1. gas-phase dissociative ionization e⁻ + LaHEt2 → LaHEt⁺ + C2H5 + 2 e⁻: B2GP-PLYP-D3(BJ)//ωB97X-D3(BJ) (remark: not checked against measurements) thermochemical onset at 0 K 7.75 eV
2. gaseous NbO(OH)⁻, quartet, anion of: hydroxooxoniobium: PBE0-D3(BJ)//ωB97X-D3(BJ) (remark: the doublet is spin-contaminated, so the true gap may differ much; a ground state's spin is unsure) ΔE<sub>el</sub>(quartet → doublet) 0.21 eV
3. β-Si<sub>3</sub>N<sub>4</sub>, Rh<sub>i</sub>, net spin 1 μB at charge -2 and 0 μB at charge -3: HISS (remark: one charge is never the lowest (negative U); the same atoms are lower as another defect; such values missed their lab check) reorganisation energy λ for q = -2, starting at the q = -3 equilibrium geometry 1.01 eV, electron–phonon coupling strength (Huang–Rhys factor) in charge state -2, from the geometry of charge state -3 22, effective phonon frequency ħΩ for charge state -2 in the -2/-3 configuration coordinate diagram 40 meV, reorganisation energy λ for q = -3, starting at the q = -2 equilibrium geometry 1.49 eV, electron–phonon coupling strength (Huang–Rhys factor) in charge state -3, from the geometry of charge state -2 21, effective phonon frequency ħΩ for charge state -3 in the -2/-3 configuration coordinate diagram 67 meV
4. gas-phase dissociative ionization e⁻ + AlMe(tBu) → Al(tBu) + CH3⁺ + 2 e⁻: PBE0-D3(BJ)//ωB97X-D3(BJ) (remark: not checked against measurements) thermochemical onset at 0 K 11.98 eV
5. reaction TaCp(CO)* → Ta(CO)* + (Cp)* on Si-terminated TaSi2(10-12): RPBE//rev-vdW-DF2 (remark: the surface itself rearranges; the barrier may be too low, as DFT didn't follow the whole path; a much lower path may exist; DFT didn't follow the whole path) E<sub>TS</sub> − E<sub>IS</sub>, with the adsorbed reactant as initial state 3.18 eV
6. 4H-SiC, B<sub>i</sub>, in the lowest form on its migration path: r2SCAN (remark: a rival form or path lies close; not checked against measurements) ΔV<sub>rel</sub> (q = +3, E<sub>F</sub> = E<sub>V</sub>) 1.9 Å^3, charge-state +3 relaxation volume, Fermi level pinned to the conduction band edge 3.0 Å^3
7. Ba<sub>3</sub>Pt<sub>4</sub>Al<sub>4</sub> (Cmcm), r2SCAN structure, axes b < a < c: HSE06 areal ballistic conductance for transport normal to the (001) plane 0.279 ×10¹⁵ S/m², areal ballistic conductance for transport normal to the (100) plane 0.259 ×10¹⁵ S/m², areal ballistic conductance for transport normal to the (010) plane 0.214 ×10¹⁵ S/m², areal ballistic conductance for transport normal to the (110) plane 0.241 ×10¹⁵ S/m², areal ballistic conductance for transport normal to the (101) plane 0.276 ×10¹⁵ S/m², areal ballistic conductance for transport normal to the (011) plane 0.251 ×10¹⁵ S/m²
8. non-crystalline In-Zn oxide of metal composition In:Zn = 1:1, O atom (neighbours Zn at 2.04 Å (which has 4 O), In at 2.09 Å (4 O), In at 2.21 Å (6 O), In at 2.26 Å (6 O); 3.61 Å from the defect) at an O vacancy (charge +1; the missing O was bonded to 2 In and 1 Zn; nearest metals In at 2.0 Å, Zn at 2.1 Å, In at 2.2 Å, In at 3.1 Å and In at 3.3 Å): LAK on r2SCAN geometries (remark: a learned potential made the glass; it may ionize in a larger cell; this form is never the stable one in HSE06) s-orbital spin population in the atom's PAW sphere 0.003 electrons, p component of the local spin magnetization in the PAW sphere 0.040 electrons
9. alpha-Al<sub>2</sub>O<sub>3</sub>, Ba<sub>Al</sub>, charge -1, Ba relaxed off the site, no free-carrier scattering, averaged over directions: HSE06 (partly with r2SCAN force constants) + T-matrix and Boltzmann transport (remark: the same calculation in r2SCAN missed its lab check on dopants that give free carriers; the defect's scattering is probably a little low) defect concentration for a 10% reduction in lattice thermal conductivity at room temperature 1.5e+19 cm⁻³, defect concentration for a 50% reduction in lattice thermal conductivity at room temperature 2.5e+20 cm⁻³
10. Cu_n cluster (n = 6) adsorbed on a 1T-phase SnS<sub>2</sub> monolayer, lowest form found, unreacted with the surface: HSE06+D3(BJ)//r2SCAN+rVV10 (remark: the same calculation in r2SCAN+rVV10 missed its lab check; a larger cell may hold a lower, longer shape; rests on an intact structure that is metastable against reacting with the surface) average adatom–adatom binding energy per atom of the cluster, isolated-adatom reference (positive = attractive) -0.09 eV, E<sub>b</sub> = (E<sub>slab</sub> + n E<sub>atom</sub> − E<sub>cluster</sub>/slab)/n 2.57 eV, fragmentation energy into adsorbed clusters of 4 and 2 atoms 0.60 eV
11. the gas-phase dissociative electron attachment e⁻ + NiCl2(NCMe) → NiCl(NCMe)⁻ + Cl, NCMe: acetonitrile: r2SCAN-D4//ωB97X-D3(BJ) (remark: not checked against measurements) thermochemical onset at 0 K 2.00 eV
12. (111) face of silicon in which each topmost atom carries one CH<sub>3</sub>, C atom (in CO2; bonded to 2 O, and to C of the surface) of reacted CO2 (turned into C2H3O2 (with CH3 from the slab, on Si)), coverage 0.87 per nm²: r2SCAN ΔSCF on r2SCAN+rVV10 geometries (remark: not checked against measurements; other products may be lower) initial-state contribution to the C 1s core-level shift relative to C bonded to 2 O in gas-phase CO<sub>2</sub> -1.40 eV
13. a-InGaZnO (In:Ga:Zn = 4:2:3), O atom (bonded to 3 In and 1 Zn; 3.35 Å from the defect) at interstitial H (charge -1; as a hydroxyl; nearest metals In at 2.6 Å, In at 2.8 Å, Zn at 2.8 Å, In at 2.9 Å and Zn at 3.0 Å): r2SCAN (remark: such values missed their lab check; a learned potential made the glass; it may ionize in a larger cell; metals trap two of the electrons, and in HSE06 such forms are almost never as stable as charge +1) ¹⁷O C_Q 2.61 MHz, quadrupole asymmetry parameter η 0.52
14. H-covered Si(001)-2×1, reaction SiH4(g) + H* → SiH3* + H2(g) (exchange with a surface group; the two bonds swap partners) at a surface Ge atom next to Si, 2.36 nm² cell: r2SCAN+rVV10 (remark: not checked against measurements) forward reaction barrier from the adsorbed state 2.35 eV, apparent barrier referenced to separated reactants 2.16 eV, energy barrier of the reverse surface reaction, from adsorbed products 2.48 eV, energetic span of the reaction path, desorption included (largest rise from any state to a later one) 2.35 eV
15. zinc-blende GaAs (F-43m), C on Ga's site: r2SCAN carbon Bader net charge at a total defect charge of +1 -0.79 e, carbon Bader net charge at a total defect charge of 0 -0.73 e, carbon Bader net charge at a total defect charge of -1 -0.68 e
16. gaseous Ru(CO)(PMe3), name: carbonyl(trimethylphosphine)ruthenium: PBE0-D3(BJ)//ωB97X-D3(BJ) (remark: not checked against measurements; a ground state's spin is unsure) IP_vert 5.96 eV, adiabatic ionization energy 5.78 eV, EA_v 0.34 eV, EA_adiab 0.53 eV